1. RhPdCu6 (space group P4/mmm): hybrid DFT (HSE06) (remark: doubtful: it includes the strain energy of another functional's geometry) energy of formation -0.05 eV/atom
2. RhTa (space group P4/mmm, tetragonal): OFR2 energy of formation -0.47 eV/atom
3. AlRh₂Li (space group Fm3̄m, cubic): RPA@PBEsol (remark: doubtful: it includes the strain energy of another functional's geometry) energy of formation -0.63 eV/atom
4. ordered KRbS₀.₅Se₀.₅ (space group P4mm, tetragonal): MS2 energy of formation -1.03 eV/atom
5. Sc₄HgSb₄S (space group R3m, rhombohedral): WC (remark: doubtful: it includes the strain energy of another functional's geometry) energy of formation -0.43 eV/atom
6. BiAg₅F₈ (space group C2/m, monoclinic): SOGGA11 (remark: doubtful: it includes the strain energy of another functional's geometry) energy of formation -1.15 eV/atom
7. Ta₂NiS₆ (space group P4₂/mnm, tetragonal): hybrid DFT (HSE06) energy of formation -0.76 eV/atom
8. B₄As₃P (space group P4̄3m, cubic): DFT (r2SCAN) energy of formation -0.19 eV/atom